First-principles data

## KICl2 (R-3m)
HISS results
calculated widest gap near the Fermi level: 3.765 eV
calculated gap between filled and empty levels: 3.765 eV

## HgInPSe (R3m)
DFT-PBEsol results
volume: 26.9 Å³/atom

## MgCd2Se3 (magnesium cadmium selenide) (Imm2), (010) surface, d_slab = 6.4 Å
PBEsol+D3(BJ) results
calculated band gap: 1.90 eV

## LaCoPoO6 (P312), (11-20) surface, 5.2 Å film
DFT-PBEsol results
net moment: 0.22 μB/atom

## Sr2Pt3Al4Ge (P-4m2), Ga substituting for Ge, 1 in 4
DFT-r2SCAN results
density of states within about 0.4 eV of the Fermi level: 0.455 states/eV per atom

## WMoS3Te (R3m), V(Te)^0, vs. pure elements, 54 atoms/cell
optB86b-vdW results
remark: doubtful: it includes the strain energy of another functional's geometry
defect formation energy: 1.12 eV

## La3Zn2Ga intermetallic (Cmmm), (100) surface, d_slab = 7.8 Å
DFT-r2SCAN results
work function: 3.09 eV

## BaCu2Si (barium copper silicide) (Pmmn), (100) surface, d_slab = 12.5 Å
DFT-PBEsol results
calculated band gap: 0.00 eV

## Pd2BiTe3 (P-3m1), Mo substituting for Bi, 1 in 6
rev-vdW-DF2 results
density of states within about 0.4 eV of the Fermi level: 0.556 states/eV per atom

## rock-salt MgSe (Fm-3m), Bi substituting for Se, 1 in 27
r2SCAN+D3(BJ) results
net spin moment of the cell: 1 μB
largest spin moment on one atom: 0.312 μB

## Zr4PtGa3 intermetallic (Pmm2)
DFT-PBEsol results
density of states within about 0.4 eV of the Fermi level: 0.715 states/eV per atom

## In3Al2NP4 (Cm), (010) surface, d_slab = 7.8 Å
HSE12+SOC results
remark: doubtful: it includes the strain energy of another functional's geometry
surface energy: 0.80 J/m2

## TaNbSi2P2 (P4mm), neutral Si vacancy, 24-atom cell, from the pure elements
DFT-r2SCAN results
defect formation energy: 1.66 eV

## BaZn2Al intermetallic (R-3m), (11-20) surface, d_slab = 8.8 Å
SevenNet-l3i5 (machine-learned potential) results
surface energy: 0.51 J/m2

## delta-Al3Ni2
DFT-HSE06 results
density of states within about 0.4 eV of the Fermi level: 0.211 states/eV per atom

## LaNi4Cu intermetallic (P-6m2), Ag(Cu), site fraction 1/6
r2SCAN+rVV10 results
density of states within about 0.4 eV of the Fermi level: 0.778 states/eV per atom
spin polarisation near the Fermi level: -44.02 %
net spin moment of the cell: 6.473 μB
largest spin moment on one atom: 0.362 μB